Crystal, Case, Method, Shortest H_ads–Y_surf bond distance [Å], "Shortest hydrogen bond donated by surface O-H groups, H···N distance [Å]", Largest change in Ta-N bond length on adsorption [Å]
"Ta(NtBu)(NEt2)3 adsorbed on hydroxylated bixbyite Y2O3(111), with 3.1 bridging OH per nm²", molecularly adsorbed at 0.52 per nm², r2SCAN+rVV10, 2.72, 2.15, 0.019